Q: What does r2SCAN meta-GGA give for the 119Sn Mössbauer spectrum of monoclinic SrLaCrSnO6 in Pc?
A: The isomeric shift of Sn referred to CaSnO3 or SnO2 is 0.08 mm/s, the quadrupole splitting ΔEQ of Sn is -0.07 mm/s, the Vzz at the Sn nucleus is 0.85 ×10²¹ V/m² and the (Vxx − Vyy)/Vzz at the Sn site is 0.50.

Q: What does r2SCAN meta-GGA give for triclinic LaPuN3 in P-1?
A: The me* is 1.60 m₀.

Q: What does r²SCAN+U give for monoclinic Tl2ZnV3F12 in C2/m?
A: The E_f is -2.8 eV atom⁻¹.

Task: estimate the HSE06 hybrid DFT result for AgCuGaF6 in C2/c.
Answer: magnitude of the largest Cu magnetic moment within atomic spheres 0.83 μB

Task: estimate the r2SCAN meta-GGA result for rhombohedral ordered Rb0.25Na0.75NO3 in R32.
Answer: me* 2.60 m₀

Task: estimate the r2SCAN meta-GGA result for monoclinic GdYbAgS3 in C2/m.
Answer: mean Bader effective charge QB of Ag 0.34 e, mean Bader effective charge QB of Gd 1.87 e, mean Bader effective charge QB of Yb 1.62 e and mean Bader effective charge QB of S -1.27 e

Task: estimate the r2SCAN meta-GGA result for monoclinic Zn4O(AsO4)2 in P21/c.
Answer: mh* along b 1.1 m₀, mh* (13° from c) 19 m₀ and effective mass of holes at 13° to the bc-plane normal 26 m₀

Q: What does r2SCAN meta-GGA give for orthorhombic TlIn2GaSe4 in I222?
A: The r2SCAN Eg w/o SOC is 0.42 eV.